Simulation summary

crystal	symmetry	system	theory	remark	result
MnRh₂TeO₈	P2/m, monoclinic	neutral Rh monovacancy, cell size N_atoms = 24	PBEsol	doubtful: the run may have ended in a false, metastable or unconverged electronic or spin state	electronic density of states near the Fermi level (within about 0.4 eV) 0.374 states/eV per atom; degree of spin polarisation around E_F 8.09 %; total spin magnetic moment of the cell 1.574 μB; maximum atom-resolved spin moment 2.224 μB
Ru₂RhAl₃ (110)	P4/mmm, tetragonal	4.2 Å thin film	PBEsol	-	work function Φ 4.82 eV
Mg₄NiO₅ (100)	C2/m, monoclinic	8.6 Å thin film	r²SCAN	-	mean nearest-neighbour distance 1.974 Å; extent of the slab's atomic coordinates along the surface normal 7.488 Å; minimum interatomic distance 1.879 Å
K₃NbO₂S₂ (110)	Fmm2, orthorhombic	17.2 Å thin film	HSE06	-	ionization potential (IP) 5.97 eV
FeMn₄CoPt₄	Amm2, orthorhombic	-	PBEsol	-	average distance from Mn to its 12 nearest neighbors 2.672 Å
Y₃Co₂Al₉	C2/m, monoclinic	neutral Co antisite on the Y site (17-fold site), 28-atom cell, chemical potentials of the pure elements	LDA	doubtful: it includes the strain energy of another functional's geometry	E_form 2.79 eV
Rh₃Ni₂CuAl₆ (001)	C2/m, monoclinic	12.4 Å thin film	r2SCAN+rVV10	-	calculated VBM–CBM gap 0.00 eV
Pt2Ag3	-	(110) film, about 9 Å thick ({210} on the underlying cubic axes)	HSE06	-	electronic density of states near the Fermi level (within about 0.2 eV) 0.399 states/eV per atom
MgBeZn₂O₄ (100)	I4̄2m, tetragonal	4.4 Å thin film	BEEF-vdW	-	ionization potential (IP) 5.84 eV
LaCu₂BiO₂Se₂	P4mm, tetragonal	S on the Se site (site 2 of 2), 1/8 substitution	r2SCAN+D4	-	calculated widest band gap in the vicinity of the Fermi level 0.567 eV; calculated energy gap between occupied and unoccupied states 0.567 eV
Sr2IrAuIn4	Pm	-	PBEsol	-	mean atomic volume 24.2 Å³/atom
Ir (0001)	P6₃/mmc, hexagonal	15.5 Å thin film	WC	-	electronic density of states near the Fermi level (within about 0.2 eV) 1.260 states/eV per atom